tungsten disilicide (I4/mmm), sodium at the silicon position by optB86b-vdW on r2SCAN geometries (remark: not checked against measurements; may not be converged with the cell's size) => heat of solution of sodium (references: bulk Na and bulk Si) 3.14 eV
an extra Ru atom in amorphous Pd80Si20, relaxed from the largest voids, mean over sites by r2SCAN (remark: not checked against measurements; a learned potential made the glass) => formation energy with μ_Ru = E(bulk Ru) 1.60 eV
p-OSG (SiCOH) with 2 CH3 per 3 Si (cell composition Si27C18O45H54), one HF molecule, most stable location in one simulation box, center-to-nearest-atom distance in undisturbed glass: 2.67 Å, shortest contact: H···O 1.63 Å by r2SCAN+rVV10 (remark: not checked against measurements; the glass is a bond-switching model) => binding energy of the dissolved species in the host (free gas as zero, negative if bound) -0.55 eV, zero-point vibrational energy (ZPVE) correction to the solution energy 0.07 eV
TiAlN2 (I4_1/amd), manganese at the titanium position, atomically ordered alloy by r2SCAN (remark: not checked against measurements) => heat of solution of manganese (references: bulk Mn and bulk Ti) 2.67 eV
amorphous SiBCN with 8% H (modelled as Si28B24N54C8H10), one Ne atom, at one cell's lowest site, centred 2.47 Å from the nearest atom of the undisturbed glass, closest contact Ne to H 2.49 Å by r2SCAN on r2SCAN+rVV10 geometries (remark: not checked against measurements; the glass is a bond-switching model) => binding energy of the dissolved species in the host (free gas as zero, negative if bound) -0.06 eV
amorphous Nb2O5, one Ne atom, at one cell's lowest site, centred 2.89 Å from the nearest atom of the undisturbed glass, closest contact Ne to O 2.91 Å by r2SCAN on r2SCAN+rVV10 geometries (remark: not checked against measurements; a learned potential made the glass) => binding energy of the dissolved species in the host (free gas as zero, negative if bound) -0.06 eV
Si32P4O74 supercell representing PSG with Si/P = 8, one He atom, most stable location in one simulation box, center-to-nearest-atom distance in undisturbed glass: 3.04 Å, shortest contact: He···O 3.05 Å by r2SCAN+rVV10 (remark: not checked against measurements; the glass is a bond-switching model) => binding energy of the dissolved species in the host (free gas as zero, negative if bound) -0.04 eV, zero-point vibrational energy (ZPVE) correction to the solution energy 0.01 eV
single interstitial Cu atom in a-Al3O3N, charge state +2, E_F at midgap, averaged over the lowest-energy site of each cell by HSE06 on r2SCAN geometries (remark: not checked against measurements; a learned potential made the glass; charge or spin leaves the guest in some cells; the glass settled further in some cells) => dissolution energy with respect to a free Cu atom -1.13 eV
amorphous SiO2 (low density), one Xe atom, most stable location in one simulation box, center-to-nearest-atom distance in undisturbed glass: 3.72 Å, shortest contact: Xe···O 3.74 Å by r2SCAN+rVV10 (remark: not checked against measurements; the glass is a bond-switching model) => binding energy of the dissolved species in the host (free gas as zero, negative if bound) -0.35 eV, zero-point vibrational energy (ZPVE) correction to the solution energy 0.00 eV
ruthenium aluminide (Pm-3m), P trapped at a vacancy of Ru, P with 7 Ru and 4 Al neighbors, one Al leaving its site to form the antisite Al_Ru, incl. vacancy formation, μ_P from P2(g), μ_Ru from pure Ru by r2SCAN (remark: not checked against measurements) => solution energy without ZPE correction -1.17 eV, ZPE-corrected solution energy -1.15 eV
hydrogenated amorphous silicon, with 10% H (modelled as H12Si108), one triplet O2 molecule, at one cell's lowest site, centred 2.51 Å from the nearest atom of the undisturbed glass, closest contact O to H 2.53 Å by PBE0-D3(BJ) on r2SCAN+rVV10 geometries (remark: not checked against measurements; a learned potential made the glass; the search can miss sites where the gas takes an electron or reacts; for the intact gas, which may also react with the glass; another electronic state may be lower) => binding energy of the dissolved species in the host (free gas as zero, negative if bound) -0.15 eV
titanium disilicide (Fddd), ruthenium at the silicon position by optB86b-vdW on r2SCAN geometries (remark: not checked against measurements) => heat of solution of ruthenium (references: bulk Ru and bulk Si) 1.33 eV
single interstitial Al atom in a-MgAl2O4, in the 0 charge state, mean over the most stable site of each cell by PBEsol on r2SCAN geometries (remark: not checked against measurements; a learned potential made the glass; an electronic state is unsure) => formation energy with μ_Al = E(bulk Al) 2.43 eV, dissolution energy with respect to a free Al atom -1.37 eV
single interstitial Na atom in a-InGaZnO4, charge state +1, E_F at midgap, averaged over the lowest-energy site of each cell by r2SCAN (remark: not checked against measurements; a learned potential made the glass) => formation energy with μ_Na = E(bulk Na) -2.79 eV, dissolution energy with respect to a free Na atom -3.87 eV
added Cu atom in a-SiOCN (11% H), charge state -1, E_F at midgap, averaged over the lowest-energy site of each cell by HSE06 on r2SCAN geometries (remark: not checked against measurements; the glass is a bond-switching model) => dissolution energy with respect to a free Cu atom -0.81 eV
dititanium nitride (P4_2/mnm), C trapped at a vacancy of Ti, C coordination: 6 Ti + 1 N, vacancy E_f included, reference states: C (diamond) and pure Ti by r2SCAN+rVV10 on rescaled r2SCAN geometries (remark: not checked against measurements) => solution energy without ZPE correction 3.24 eV
additional Cd atom in organosilicate glass (SiCOH) with a 25% fraction of CH2 bridging groups, in the 0 charge state, mean over the most stable site of each cell by PBEsol on r2SCAN geometries (remark: not checked against measurements; the glass is a bond-switching model) => formation energy with μ_Cd = E(bulk Cd) 1.12 eV, dissolution energy with respect to a free Cd atom -0.08 eV
single interstitial Cs atom in a-Si3N4, charge state +1, E_F at midgap, averaged over the lowest-energy site of each cell by r2SCAN+rVV10 on r2SCAN geometries (remark: not checked against measurements; a learned potential made the glass; the guest binds to a flaw of the glass in some cells; the glass settled further in some cells) => formation energy with μ_Cs = E(bulk Cs) 0.77 eV, dissolution energy with respect to a free Cs atom 0.01 eV
zirconium (P6_3/mmc), tantalum at a substitutional site by RPBE on r2SCAN geometries (remark: not checked against measurements) => heat of solution of Ta from bulk tantalum 0.64 eV
copper dialuminide (I4/mcm), I trapped at a vacancy of Cu, I with 3 Cu and 10 Al neighbors, one Al leaving its site to form the antisite Al_Cu, incl. vacancy formation, μ_I from I2(g), μ_Cu from pure Cu by r2SCAN (remark: not checked against measurements) => solution energy without ZPE correction 3.60 eV, ZPE-corrected solution energy 3.61 eV
molybdenum mononitride (Pnma), copper at the nitrogen position, chemical-potential range limited by precipitation of the pure elements or by vacancies forming spontaneously, without other compounds as competing phases by RPBE on r2SCAN geometries (remark: not checked against measurements; the perfect host can distort, which makes this less sure) => dissolution energy of Cu from bulk Cu (Mo-rich) 3.59 eV, dissolution energy of Cu from bulk Cu (N-rich) 4.03 eV
cobalt disilicide (Fm-3m), copper at the cobalt position by r2SCAN (remark: not checked against measurements) => heat of solution of copper (references: bulk Cu and bulk Co) 1.07 eV
scandium trialuminide (Pm-3m), boron at an interstitial site, lowest-energy site, B coordinated by 4 Al and 2 Sc, referenced to α-rhombohedral B by r2SCAN (remark: not checked against measurements) => solution energy without ZPE correction 1.55 eV
titanium nitride (Fm-3m), silver at the nitrogen position, chemical-potential range limited by precipitation of the pure elements or by vacancies forming spontaneously, without other compounds as competing phases by PBEsol on r2SCAN geometries (remark: not checked against measurements) => dissolution energy of Ag from bulk Ag (Ti-rich) 5.83 eV, dissolution energy of Ag from bulk Ag (N-rich) 8.37 eV